* Pd₇Fe(001) slab (space group I4/mmm), terminated by 2 Pd, with 2 Pd and FePd beneath: r2SCAN work function 5.1 eV
* IrRuO₄(110) slab (space group Cmmm), O-terminated, with Ir beneath: r2SCAN work function 6.1 eV
* C15b Ni₅Zr(110) slab, terminated by 2 Ni, with ZrNi₃ beneath: r2SCAN work function 4.2 eV
* Ga₃Rh(010) slab (space group Cmcm), Ga-terminated, with 2 Ga beneath: r2SCAN work function 4.3 eV
* Ti3TaAl2 (space group P-3m1), (0001) surface, ending in Ti over Al: r2SCAN work function 3.1 eV
* γ′-AlCu₃(010) slab, CuAl-terminated, with 2 Cu beneath: r2SCAN work function 4.4 eV
* AlTi₂N(01-12) slab (space group R3m), Al-terminated, with Ti beneath: r2SCAN work function 4.0 eV
* half-Heusler ErAuSn (space group F-43m), (110) surface, ending in ErAuSn over ErAuSn: r2SCAN work function 4.0 eV
* Mn3ZnC (space group Pm-3m), (111) surface, ending in C over Mn3Zn: r2SCAN work function 5.1 eV
* Pt₃PdCa₂Ge₄(100) slab (space group P-4m2), CaPt₂Ge₂-terminated, with CaPdPtGe₂ beneath: r2SCAN work function 4.1 eV
* Co₃Mn₅(110) slab (space group Cmmm), terminated by half a plane of Mn, with Co beneath: r2SCAN work function 3.9 eV
* Pb₃AlZr₅(0001) slab (space group P6₃/mcm), terminated by Zr (out of Zr₂Al), with Zr₃Pb₃ beneath: r2SCAN work function 3.4 eV